Task: estimate the LAK on r2SCAN geometries result for an In atom (neighbours O at 2.06, 2.15 and 2.21 Å; nearest metal In at 3.29 Å; 2.86 Å from the defect) with the most spin in its sphere at an O vacancy holding one H (charge 0; as H on metal; the missing O was bonded to 2 In and 1 Ga; nearest metals Ga at 1.9 Å, In at 2.3 Å, In at 2.4 Å, In at 2.9 Å and Ga at 3.2 Å) in a-InGaZnO4 at a low density of 5.24 g/cm³ (remark: not checked against measurements; a learned potential made the glass; the isotropic part lacks core polarization; this form is never the stable one in HSE06).
Answer: ¹¹⁵In Fermi contact hyperfine coupling 7038 MHz, smallest-magnitude principal value of the ¹¹⁵In hyperfine tensor 6970 MHz, middle eigenvalue of the In-115 hyperfine matrix (ordered by magnitude) 6982 MHz and largest-magnitude principal value of the ¹¹⁵In hyperfine tensor 7163 MHz